Calculated properties

CH₃CH₂CH₃ on the Mo/Si-terminated (110) surface of tetragonal MoSi₂ was studied in detailed balance with unit sticking on rev-vdW-DF2 (remark: this method missed its lab check on binding energies), where its log10 of the desorption rate constant in s⁻¹ at 200 °C equals 10.4, its log10 of the desorption rate constant in s⁻¹ at 300 °C equals 11.2 and its log10 of the desorption rate constant in s⁻¹ at 400 °C equals 11.7.